Simulation summary

Crystal & Symmetry & Case & Method & Remark & Result \\
\hline
a-Al2O3 (7.2 F/nm²) & - & O atom (bonded to C, and to Al of the surface) of intact adsorbed acetic acid, surface coverage 0.90 nm⁻² & r2SCAN on r2SCAN+rVV10 geometries & one small patch, and a learned potential made the glass; the surface is metastable, as it has a lower form & Bader charge of O (ground state) -1.32 e; Bader charge of O (with the core hole, counting its charge) -0.75 e; adsorbate's gain of Bader electrons with the core hole (which overstates the charge transfer) 0.10 \\
bare (-111) surface of monoclinic HfO2 & - & surface O atom (bonded to H and 2 Hf; donating an H bond to F; 0.1 Å above the adsorbate-free surface's top heavy atom) beside reacted HF (split into F (on Hf) and H (on O)), surface coverage 0.76 nm⁻² & r2SCAN on r2SCAN+rVV10 geometries & other products may be lower & Bader charge of O (ground state) -1.32 e; Bader charge of O (with the core hole, counting its charge) -0.86 e \\
alpha-quartz silica & P3_221 & hafnium–oxygen complex (Hf_{Si}–O_{i}), charge -2, atom: O with 1 Si at 1.70 Å and 1 Hf at 2.01 Å, part of the defect & r2SCAN meta-GGA & - & Bader charge of O (ground state) -1.47 e; change in the Bader charge of O (from the perfect crystal) 0.15 e \\
bixbyite In2O3 & Ia-3 & Zn on In's site, charge -1, on the In site with 6 O at 2.18 Å & r2SCAN meta-GGA & - & Bader charge of O (mean over 6 atoms 2.2 Å from the defect's centre) -1.28 e; Bader charge of In (mean over 6 atoms 3.3 Å from the defect's centre) 1.93 e; Bader charge of In (mean over 3 atoms 3.8 Å from the defect's centre) 1.93 e \\
bare InP (110) substrate & - & O atom (bonded to H and C) of intact adsorbed acetic acid, surface coverage 0.68 nm⁻² & r2SCAN on r2SCAN+rVV10 geometries & - & Bader charge of O (ground state) -1.25 e \\
amorphous SiO2 between W(110) electrodes with 1.8 more O per nm² & - & O atom (bonded to 2 Si at 1.60 to 1.61 Å with an angle of 146°; 5.0 Å into the amorphous SiO2 from the electrode's outer plane) in a stack & r2SCAN meta-GGA & one small model of the interface; the stack has a lower, rebuilt form & Bader charge of O (ground state) -1.68 e; gain of electrons on the atom with a core hole (in the bands within about 1 eV of the Fermi level) 0.00 \\
bare (101) surface of anatase TiO2 & - & surface O atom (bonded to 2 Ti, and to Hf of the adsorbate; level with the adsorbate-free surface's top heavy atom; one of 2 alike) beside the adsorbed product of the step HfCl4 → HfCl3* + Cl*, surface coverage 0.86 nm⁻² & r2SCAN on r2SCAN+rVV10 geometries & the product may have lower forms & Bader charge of O (ground state) -1.19 e; Bader charge of O (with the core hole, counting its charge) -0.76 e; range of the initial-state O 1s shifts over the like atoms (highest less lowest) 0.28 eV \\
beta-Si3N4 & P63/m & B on Si's site next to O on N's site, charge 0, on the N site with 3 Si at 1.73 Å, atom: O with 2 Si at 1.65 Å, part of the defect & r2SCAN meta-GGA & - & Bader charge of O (ground state) -1.64 e \\
monoclinic zirconia & - & antimony substituting for zirconium (Sb_{Zr}), charge -1, atom: O with 2 Zr at 2.08 to 2.11 Å and 1 Sb at 2.09 Å, 2.1 Å from the defect & r2SCAN meta-GGA & - & Bader charge of O (ground state) -1.32 e; change in the Bader charge of O (from the perfect crystal) -0.02 e \\
IGZO (InGaZnO4) & P2/m & magnesium–vacancy complex (Mg_{Zn}–V_{Ga}), host with row-type Ga–Zn order, defect in charge state q = -3 & r2SCAN meta-GGA & - & Bader charge of O (one atom 1.4 Å from the defect's centre) -1.33 e; Bader charge of O (one atom 1.8 Å from the defect's centre) -1.37 e; Bader charge of Zn (one atom 2.7 Å from the defect's centre) 1.34 e; Bader charge of O (one atom 2.8 Å from the defect's centre, the lower in value of 2 sorts there) -1.38 e; Bader charge of O (one atom 2.8 Å from the defect's centre, the higher in value of 2 sorts there) -1.26 e; Bader charge of Ga (mean over 2 atoms 2.8 Å from the defect's centre) 1.91 e \\
beta-gallium oxide & - & yttrium substituting for gallium (Y_{Ga}), charge 0, on the Ga site with 6 O at 1.94 to 2.07 Å, atom: O with 2 Ga at 1.82 Å and 1 Y at 2.14 Å, 2.1 Å from the defect & r2SCAN meta-GGA & - & Bader charge of O (ground state) -1.34 e; change in the Bader charge of O (from the perfect crystal) -0.04 e \\
Ru(0001) with a quarter monolayer of atomic oxygen adsorbed at hcp hollows in a (2×2) arrangement & - & surface O atom (bonded to Ru, and to Ti of the adsorbate; 0.9 Å above the adsorbate-free surface's top heavy atom) beside reacted TiI4 (split into ITi (on O and Ru) and 3 × I (on Ru)), surface coverage 0.99 nm⁻² & r2SCAN on r2SCAN+rVV10 geometries & other products may be lower & Bader charge of O (ground state) -0.97 e; Bader charge of O (with the core hole, counting its charge) -0.67 e \\
OH- and H-passivated Si(100)-2×1 (one of each per dimer, OH lining one side of the row and H the other) & - & O atom (in a molecule with no bond to the surface; bonded to H and C; donating an H bond to O) of intact adsorbed HCOOH, surface coverage 0.85 nm⁻² & r2SCAN on r2SCAN+rVV10 geometries & at best metastable, as a reacted form is lower & Bader charge of O (ground state) -1.24 e \\
bare Rh(111) & - & O atom (bonded to C, and to Rh of the surface; accepting an H bond from O) of intact adsorbed acetylacetone (enol), coverage 1.01 per nm² & r2SCAN on r2SCAN+rVV10 geometries & - & Bader charge of O (ground state) -1.08 e; Bader charge of O (with the core hole, counting its charge) -0.72 e; adsorbate's gain of Bader electrons with the core hole (which overstates the charge transfer) 0.73 \\
cassiterite (tin dioxide) & - & magnesium substituting for tin (Mg_{Sn}), charge -2, atom: O with 2 Sn at 1.99 to 2.01 Å and 1 Mg at 2.09 Å, 2.1 Å from the defect & r2SCAN meta-GGA & - & Bader charge of O (ground state) -1.33 e; change in the Bader charge of O (from the perfect crystal) -0.04 e \\
clean h-La2O3(0001) surface & - & surface O atom (bonded to La, and to Mo of the adsorbate; 1.8 Å above the adsorbate-free surface's top heavy atom) beside the adsorbed product of the step MoO2Cl2 → MoO2Cl* + Cl*, surface coverage 0.83 nm⁻² & r2SCAN on r2SCAN+rVV10 geometries & the product may have lower forms & Bader charge of O (ground state) -0.99 e \\
orthorhombic Hf0.5Zr0.5O2 film between (001)-oriented tungsten electrodes, with 6.0 extra oxygen atoms per square nanometer & - & O atom (bonded to 2 Zr at 2.10 to 2.33 Å and 2 Hf at 2.15 to 2.20 Å; 4.1 Å into the orthorhombic Hf0.5Zr0.5O2 from the electrode's outer plane that the polarization points towards) in a stack & r2SCAN meta-GGA & one small model of the interface; the stack has a lower, rebuilt form & Bader charge of O (ground state) -1.37 e; gain of electrons on the atom with a core hole (in the bands within about 1 eV of the Fermi level) 0.00 \\
rutile germanium dioxide & - & aluminum–vacancy complex (Al_{Ge}–V_{O}), q = -1 & r2SCAN meta-GGA & the vacancy's electrons may be shared out unevenly & Bader charge of O (mean over 4 atoms 2.0 Å from the defect's centre) -1.40 e; Bader charge of Ge (mean over 2 atoms 2.6 Å from the defect's centre) 1.96 e; Bader charge of O (one atom 2.8 Å from the defect's centre) -1.40 e; Bader charge of Ge (mean over 2 atoms 2.9 Å from the defect's centre) 2.57 e; Bader charge of O (one atom 3.0 Å from the defect's centre) -1.28 e; Bader charge of O (mean over 4 atoms 3.3 Å from the defect's centre) -1.28 e \\
hydrogen-terminated 4H-SiC(0001) with a single Si–H bond on every outermost Si atom & - & O atom (in OH; bonded to H, and to Si of the surface; donating an H bond to O) of reacted H2O2 (split into OH (with H from the slab, on Si) and H2O (with no bond to the surface)), surface coverage 1.02 nm⁻² & r2SCAN on r2SCAN+rVV10 geometries & other products may be lower & Bader charge of O (ground state) -1.51 e; Bader charge of O (with the core hole, counting its charge) -0.88 e; adsorbate's gain of Bader electrons with the core hole (which overstates the charge transfer) 0.20 \\
hydroxyl-covered wurtzite-type ZnO(0001) bearing 5.6 bridge-bonded OH groups per square nanometer & - & surface O atom (bonded to 2 H and Zn; donating an H bond to F, donating an H bond to O; 0.6 Å above the adsorbate-free surface's top heavy atom) beside reacted HF (split into F (on Zn) and H (on O)), surface coverage 0.92 nm⁻² & r2SCAN on r2SCAN+rVV10 geometries & the slab has an unscreened polarization field; other products may be lower & Bader charge of O (ground state) -1.35 e; Bader charge of O (with the core hole, counting its charge) -0.88 e \\
HZO (HfZrO4) & Pc & hydrogen interstitial defect (H_{i}), defect with net charge -1 in the polar orthorhombic polymorph, (001) planes occupied alternately by hafnium and zirconium & r2SCAN meta-GGA & - & Bader charge of O (one atom 2.6 Å from the defect's centre) -1.35 e; Bader charge of O (one atom 2.9 Å from the defect's centre) -1.33 e; Bader charge of Zr (one atom 3.1 Å from the defect's centre) 2.67 e; Bader charge of Hf (one atom 3.2 Å from the defect's centre) 2.65 e; Bader charge of O (one atom 3.6 Å from the defect's centre) -1.32 e; Bader charge of O (one atom 3.7 Å from the defect's centre) -1.34 e \\
TiN(001)/a-SiO2/TiN(001) stack with 1.7 extra O atoms per nm² & - & added O atom (bonded to 1 Si at 1.71 Å and 1 Ti at 1.78 Å with an angle of 110°; 2.0 Å into the amorphous SiO2 from the electrode's outer plane) at interstitial O (2.0 Å into the amorphous SiO2 from the electrode's outer plane) in a stack & r2SCAN meta-GGA & one small model of the interface & Bader charge of O (ground state) -1.28 e; gain of electrons on the atom with a core hole (in the bands within about 1 eV of the Fermi level) -0.01 \\
TaN(001)/a-HfO2/TaN(001) stack with 4.8 extra O atoms per nm² & - & O atom (bonded to 3 Hf at 2.00 to 2.13 Å; 2.4 Å from the defect's centre; 4.1 Å into the amorphous HfO2 from the electrode's outer plane) at interstitial O (2.2 Å into the amorphous HfO2 from the electrode's outer plane) in a stack & r2SCAN meta-GGA & one small model of the interface; the stack has a lower, rebuilt form & Bader charge of O (ground state) -1.31 e; gain of electrons on the atom with a core hole (in the bands within about 1 eV of the Fermi level) 0.00 \\
clean (111) surface of iridium & - & O atom (bonded to H and C) of intact adsorbed acetic acid, surface coverage 0.98 nm⁻² & r2SCAN on r2SCAN+rVV10 geometries & - & Bader charge of O (ground state) -1.22 e; Bader charge of O (with the core hole, counting its charge) -0.78 e; adsorbate's gain of Bader electrons with the core hole (which overstates the charge transfer) 0.55 \\